Co₈Fe (I4/mmm) by r2SCAN => shear modulus 81 GPa, Young's modulus 215 GPa
CdPrRbTe₃ (Cmcm) by G0W0 from r2SCAN (remark: 4f levels left out) => calculated band gap by G0W0 2.80 eV
Ag2CuSbO4 (P1), (001) surface by r2SCAN => surface energy 0.48 J/m2
In₂S₂Se (I4₁md) by r2SCAN => energy of formation -0.70 eV/atom
FeS₆Ta₂ (P-31m) by r2SCAN => shear modulus 19 GPa, Young's modulus 47 GPa
Li₂O₆WZr (R3) by HSE06 => calculated least direct gap 4.80 eV
LaPd2Cu (I4/mmm), (114) surface, another cut by r2SCAN => surface energy 1.02 J/m2
vanadium(IV) oxide(M) by r2SCAN => calculated band gap 0.00 eV; vs experimental value: band gap = 0.7 eV (monoclinic, low-temperature semiconducting phase)
CaHf4N6 (C2/m) by HSE06 => calculated band gap 2.61 eV
O₄₈Si₁₅TaZn₁₆ (P1) by HSE06 => calculated band gap 1.43 eV
Ga₇SbSe₂₀ (Cm), gap: HSE06, wavelength: 589, thickness: 500 by r2SCAN => calculated Kane energy of the transition across the least direct gap 0.21 eV
CaGeSr (Pnma) by HSE06 => calculated least direct gap 0.86 eV, calculated band gap with spin-orbit coupling 0.84 eV
Al₃Co₄Fe (P4/mmm) by r2SCAN => shear modulus 128 GPa, Young's modulus 315 GPa
Bi3ScO6 (R-3) by r2SCAN => energy of formation -1.87 eV/atom
Ti2MoIr (Fm-3m), (211) surface by r2SCAN+rVV10 => work function 4.05 eV
magnesium hafnate (R-3) by HSE06 => volume 11.5 Å³/atom